Simulation summary

The (201) surface of Ho2Pd2In (space group P4/mbm) was studied in DFT-r2SCAN, where its work function equals 3.62 eV.

TiV₂O₇ (titanium vanadium oxide) (space group Pa3̄) was studied in DFT-r2SCAN, where its net magnetic moment equals 0.00 μB per atom.

Within DFT-r2SCAN, the (130) facet of Sc₂₀O₁₉ (scandium oxide) (space group I4/m) is found to have a surface energy of 1.21 J/m².

Within r2SCAN+rVV10, Ag₈Cd₃HfGe₄Te₁₂Se₄(201̄) (space group Cm) (remark: perhaps lowered by a distortion) is found to have a surface energy of 0.35 J/m².